Computed values

| Compound | Case | Functional | AEA [eV] |
|---|---|---|---|
| gaseous hfac | name: the neutral radical of the hexafluoroacetylacetonato ligand | B2GP-PLYP-D3(BJ)//ωB97X-D3(BJ) | 4.17 |